{"compound": "hexagonal HfCoP", "space_group": "P-62m", "method": "MACE-MPA-0 (machine-learned potential)", "remark": "without LO-TO splitting", "highest Γ-point phonon frequency [1/cm]": 355}
{"compound": "tetragonal TiZn2Si", "space_group": "P4/mmm", "system": "+2% biaxial strain in (001), no Poisson relaxation", "method": "HSEsol", "remark": "without LO-TO splitting", "highest Γ-point phonon frequency [1/cm]": 313}
{"compound": "tetragonal CoPd3", "space_group": "P4/mmm", "system": "+1% equibiaxial strain in (001)", "method": "MEAM (force field)", "remark": "without LO-TO splitting", "highest Γ-point phonon frequency [1/cm]": 300}
{"compound": "2H-niobium diselenide", "system": "+4.5% equibiaxial strain in (0001)", "method": "r²SCAN+D3(BJ)", "remark": "without LO-TO splitting", "highest Γ-point phonon frequency [1/cm]": 262}